Computed values

OH⁻-mediated Y–O bond cleavage in the Y(OH)2(H2O)-OSi(OH)3 cluster model of yttrium silicate in aqueous solution, reactants plus 3 explicit H2O, etchant conc. 1 M, hydrolysis route
functional: PBE0-D3(BJ)/SMD//B3LYP-D4
remark: this method missed its lab check; the metal has fewer neighbors than in many solids, so may react far more easily than its film; the metal may hold too few waters; ωB97M-V's barriers on metals are below measured ones; forms with a further bridge, which can be much lower, were left out
activation free energy at 25 °C (largest rise from the reactants or any earlier minimum): 24.5 kJ mol⁻¹
decadic logarithm of the Eyring–Polanyi rate per bond in s⁻¹ at 25 °C with etchant at 1 mol dm⁻³: 8.5

substrate-free film of 6 cation layers cut parallel to (0001) from a wurtzite-type GaN crystal (P63mc), (2×2) cell, OH⁻(ads) on the (+) face, H⁺(ads) on the (−) face, 3 of each per 35 Å²
functional: r2SCAN+rVV10
remark: not checked against measurements; sensitive to the arrangement of H; the k-mesh can miss a band edge
ionization potential E_vac − E_VBM at the positively polarized surface: 6.92 eV
ionisation energy at the polarisation's negative face: 4.22 eV
electron affinity χ of the positively poled surface: 4.63 eV
electron affinity (negative polarization face): 1.93 eV
computed band-gap energy (counting any surface states): 2.29 eV